DFT results

SnGe7Se5Te2S [Pm] | LDA (remark: doubtful: it includes the strain energy of another functional's geometry) | mixing energy relative to SnGe7Se5Te3 and SnGe7Se5S3 in the Pm structure: 6.976 meV atom⁻¹